{"formula": "intermetallic CaPd4Au8", "sg": "C2/m", "case": "neutral Au interstitial (Au_{i}), 26-atom host supercell, chemical potentials taken from the elemental phases", "xc": "r²SCAN+SOC", "remark": "doubtful: it includes the strain energy of another functional's geometry", "ΔEf [eV]": 1.21}
{"formula": "hafnium tantalum vanadium carbide HfTa3V4C8", "sg": "Pm", "case": "neutral C vacancy defect (Va_{C}) (site 7 of 8), 32-atom host supercell, chemical potentials taken from the elemental phases", "xc": "r2SCAN meta-GGA", "ΔEf [eV]": 0.37}
{"formula": "lanthanum gold germanide LaAu2Ge2", "sg": "I4/mmm", "case": "neutral Au vacancy defect (Vac_{Au}), 25-atom host supercell, chemical potentials taken from the elemental phases", "xc": "r²SCAN+SOC", "remark": "doubtful: it includes the strain energy of another functional's geometry", "ΔEf [eV]": 0.49}
{"formula": "Ba2CuPoO6", "sg": "Fm-3m", "case": "neutral Cu-on-Po antisite, 40-atom cell, from the pure elements", "xc": "r2SCAN meta-GGA", "remark": "doubtful", "ΔEf [eV]": 3.25}
{"formula": "β1-K2ThF6", "case": "neutral F vacancy defect (Vac_{F}) (10-fold site), 27-atom host supercell, chemical potentials taken from the elemental phases", "xc": "r2SCAN meta-GGA", "ΔEf [eV]": 6.66}
{"formula": "MgScNO", "sg": "P4/mmm", "case": "neutral Mg vacancy defect (Vac_{Mg}), 32-atom host supercell, chemical potentials taken from the elemental phases", "xc": "DFT (PBEsol)", "ΔEf [eV]": 5.74}
{"formula": "TaNbN2", "sg": "P-3m1", "case": "neutral Nb vacancy, 36-atom cell, from the pure elements", "xc": "MACE-MPA-0 (machine-learned potential)", "ΔEf [eV]": 1.54}
{"formula": "intermetallic TaMo10", "sg": "C2/m", "case": "neutral Mo vacancy defect (Vac_{Mo}) (site 4 of 5), Ta-rich case, periodic cell with 33 atoms", "xc": "SG4", "remark": "doubtful: it includes the strain energy of another functional's geometry", "ΔEf [eV]": 3.70}
{"formula": "TiNbCSn", "sg": "P-6m2", "case": "neutral Sn vacancy defect (Vac_{Sn}) (next to 6 Nb and 6 Sn), 32-atom host supercell, chemical potentials taken from the elemental phases", "xc": "PET-OMat-S (machine-learned potential)", "ΔEf [eV]": 1.67}
{"formula": "intermetallic Ru4IrNiAl4", "sg": "P4mm", "case": "neutral Ni antisite on the Ir site (Ni_{Ir}), 40-atom host supercell, chemical potentials taken from the elemental phases", "xc": "r2SCAN meta-GGA", "ΔEf [eV]": 0.18}
{"formula": "europium(II) thiosilicate (Eu2SiS4)", "sg": "P21/m", "case": "neutral Eu vacancy defect (Vac_{Eu}) (site 1 of 2), 28-atom host supercell, chemical potentials taken from the elemental phases", "xc": "PET-OMat-S (machine-learned potential)", "ΔEf [eV]": 3.54}
{"formula": "intermetallic CrRu5", "sg": "Cm", "case": "neutral Ru vacancy defect (Vac_{Ru}) (site 2 of 5), Cr-rich case, periodic cell with 36 atoms", "xc": "DFT (PBEsol)", "ΔEf [eV]": 2.93}
{"formula": "rubidium potassium silver antimonide Rb2KAg3Sb2", "sg": "R-3m", "case": "neutral K antisite on the Ag site (K_{Ag}), 32-atom host supercell, chemical potentials taken from the elemental phases", "xc": "PET-OMat-S (machine-learned potential)", "ΔEf [eV]": 0.40}
{"formula": "intermetallic Sc3RuCoGa4", "sg": "P3", "case": "neutral Sc vacancy defect (Vac_{Sc}), 27-atom host supercell, chemical potentials taken from the elemental phases", "xc": "r²SCAN+rVV10", "ΔEf [eV]": 3.44}
{"formula": "TaVAl", "sg": "Imma", "case": "neutral Ta-on-V antisite, 36-atom cell, from the pure elements", "xc": "MS-B86bl", "remark": "doubtful: it includes the strain energy of another functional's geometry", "ΔEf [eV]": 0.46}
{"formula": "magnesium zirconium nitride MgZr3N", "sg": "Cmcm", "case": "neutral Zr vacancy defect (Vac_{Zr}) (15-fold site), 30-atom host supercell, chemical potentials taken from the elemental phases", "xc": "OFR2", "remark": "doubtful: it includes the strain energy of another functional's geometry", "ΔEf [eV]": 3.52}
{"formula": "Cd3Ga2GeO8", "sg": "Cm", "case": "neutral Cd vacancy defect (Vac_{Cd}) (site 3 of 3), 28-atom host supercell, chemical potentials taken from the elemental phases", "xc": "r2SCAN meta-GGA", "ΔEf [eV]": 5.57}
{"formula": "chalcocyanite (copper sulphate)", "case": "neutral Cu vacancy defect (Vac_{Cu}), 48-atom host supercell, chemical potentials taken from the elemental phases", "xc": "r2SCAN meta-GGA", "remark": "not the ground state", "ΔEf [eV]": 3.77}
{"formula": "GeSi5", "sg": "P2", "case": "neutral Ge vacancy, 48-atom cell, Ge-rich", "xc": "SCAN", "remark": "doubtful: it includes the strain energy of another functional's geometry", "ΔEf [eV]": 4.09}
{"formula": "InAlAsSb", "sg": "Cm", "case": "neutral Sb vacancy defect (Vac_{Sb}) (site 4 of 4), 32-atom host supercell, chemical potentials taken from the elemental phases", "xc": "DFT (PBEsol)", "ΔEf [eV]": 2.05}
{"formula": "SrMg6Al2", "sg": "P4/mmm", "case": "neutral N interstitial, 72-atom cell, from the pure elements", "xc": "HSE06 hybrid DFT", "remark": "doubtful: it includes the strain energy of another functional's geometry", "ΔEf [eV]": -0.72}
{"formula": "CaMg4Ir", "sg": "Pmma", "case": "neutral Ir-on-Mg antisite (site 1 of 3), 24-atom cell, from the pure elements", "xc": "mBEEF", "remark": "doubtful: it includes the strain energy of another functional's geometry", "ΔEf [eV]": 0.53}
{"formula": "CoBiAsO5", "sg": "P-1", "case": "neutral O vacancy defect (Vac_{O}) (site 1 of 5), 32-atom host supercell, chemical potentials taken from the elemental phases", "xc": "DFT (PBEsol)", "remark": "doubtful: the cell isn't fully relaxed", "ΔEf [eV]": 2.32}
{"formula": "hafnium zirconium tin sulfide HfZrSn2S8", "sg": "P2/m", "case": "neutral Sn vacancy defect (Vac_{Sn}) (site 2 of 2), 24-atom host supercell, chemical potentials taken from the elemental phases", "xc": "PET-OMat-S+D3(BJ) (machine-learned potential)", "ΔEf [eV]": 4.36}
{"formula": "Zn6S4SeTe", "sg": "Cm", "case": "neutral Te antisite on the Zn site (Te_{Zn}) (site 4 of 6), 36-atom host supercell, chemical potentials taken from the elemental phases", "xc": "WC", "remark": "doubtful: it includes the strain energy of another functional's geometry", "ΔEf [eV]": 3.47}
{"formula": "Hf3Pd4Ge2Si2", "sg": "C2/m", "case": "neutral Si antisite on the Pd site (Si_{Pd}), 33-atom host supercell, chemical potentials taken from the elemental phases", "xc": "DFT (PBEsol)", "ΔEf [eV]": 2.06}
{"formula": "CsPdO6I", "sg": "P312", "case": "neutral O vacancy defect (Vac_{O}), 27-atom host supercell, chemical potentials taken from the elemental phases", "xc": "MACE-MPA-0 (machine-learned potential)", "ΔEf [eV]": 1.34}
{"formula": "Si11C", "sg": "P-4m2", "case": "neutral Si vacancy defect (Vac_{Si}) (site 4 of 6), Si-rich case, periodic cell with 48 atoms", "xc": "PET-MAD-S 1.6 (machine-learned potential)", "ΔEf [eV]": 3.45}
{"formula": "ordered Ba0.75Ca0.25Te", "sg": "Cmmm", "case": "neutral Ca interstitial (Ca_{i}), 32-atom host supercell, chemical potentials taken from the elemental phases", "xc": "HSE06 hybrid DFT", "remark": "doubtful: it includes the strain energy of another functional's geometry", "ΔEf [eV]": 2.29}
{"formula": "InSe2", "case": "neutral In vacancy in a sheet, 24-atom cell, In-rich", "xc": "r²SCAN+D3(BJ)-ATM", "ΔEf [eV]": 4.07}
{"formula": "intermetallic Zn4Al3", "sg": "P63/m", "case": "neutral Zn antisite on the Al site (Zn_{Al}), Al-rich case, periodic cell with 28 atoms", "xc": "DFT-LDA", "remark": "doubtful: it includes the strain energy of another functional's geometry", "ΔEf [eV]": -0.12}
{"formula": "Y4As3Te", "sg": "Pmmm", "case": "neutral Te vacancy defect (Vac_{Te}), 32-atom host supercell, chemical potentials taken from the elemental phases", "xc": "r2SCAN meta-GGA", "ΔEf [eV]": 3.74}